First-principles data

At the r²SCAN level, the (001) surface of ZrCuSi in Pnma (10.8 Å film) shows a mean nearest-neighbour (NN) spacing of 2.515 Å, a vertical distance between the film's topmost and bottommost nuclei of 9.879 Å and a closest atom–atom distance of 2.387 Å.

At the r²SCAN level, Ti3Pt2NiGe3 in Imm2, no. 44 shows an electron band mass of 1.48 m_e.